Simulation summary

When tricarbonyl(1,3-cyclohexadiene)ruthenium adsorbed on a full inhibitor layer of trimethoxy(propyl)silane (bound by Si(nPr)(OMe)3 + H* → SiC5H13O2* + CH4O; 2.8 per nm²) on a-SiO₂ (4.1 OH/nm²) (1.45 nm² cell) is calculated with transition-state theory on HSE06-D3(BJ)//r²SCAN+rVV10 (remark: not checked against measurements; one patch of a glass that a learned potential made; the slab has a lower form; with estimated vibrations), the common logarithm of k_des in s⁻¹ for the molecularly adsorbed species leaving intact at 150 °C is 12.3.